Simulation summary

| crystal | space group | theory | remark | density of states within about 0.2 eV of the Fermi energy [states/eV per atom] |
|---|---|---|---|---|
| cesium hexabromotungstate(V) | R-3m | HSE06 | doubtful: the average over energy may be far from the value at the Fermi level itself, and can even change the other way | 0.644 |